Computed values

Formula & Symmetry & System & Functional & Result \\
\hline
Mo3SSe3Te2 & Cm & sheet, 1 layer & HSE06@PBE & computed smallest direct gap 1.920 eV \\
(11$\bar{2}$0) layered lithium cobaltate surface & - & 8.5 Å thick film & DFT-PBE & mean distance to the nearest neighbour 1.913 Å; distance between the film's outermost nuclei 6.975 Å; shortest distance between two atoms 1.869 Å \\
Al1 As2 Fe1 O6 & R3m & - & DFT-PBE & formation energy -1.52 eV per atom \\
SnSi3 & I-42d & - & DFT (LDA) & formation energy 0.27 eV per atom \\
Be2 Cd3 Hg3 S12 Zn4 & Cm & - & DFT-r2SCAN & electron effective mass 0.17 electron masses \\
SnSi2Ge3 & P3m1 & (11-20) surface, 6.1 Å film, hydrogen-capped & DFT-PBEsol & electron affinity 3.28 eV \\
ScAlN2 & R-3m & Si substituting for Al, 1 in 7 & DFT-PBEsol & substitution energy 1.53 eV \\
Hf2Au & I4/mmm & Nb substituting for Hf, 25% Nb & DFT-PBE & density of states within about 0.4 eV of the Fermi level 0.822 states/eV per atom \\
Mg1 O2 Zn1(11$\bar{2}$0) & P3m1 & film 6.6 angstroms in thickness & SevenNet-l3i5 (machine-learned potential) & surface energy 1.09 J/m² \\
PbSnSSe & R3m & - & HSE06@PBE & computed smallest direct gap 0.184 eV \\
Al1 Ge2 Sb1 Te5 & P3m1 & I replacing Te (next to 6 Ge), site fraction 1/20 & rev-vdW-DF2 & substitution energy -0.14 eV \\
Heusler MnRh2Sn & Fm-3m & (110) surface, 6.6 Å film & DFT-PBEsol & mean distance to the nearest neighbour 2.614 Å; distance between the film's outermost nuclei 4.718 Å; shortest distance between two atoms 2.538 Å \\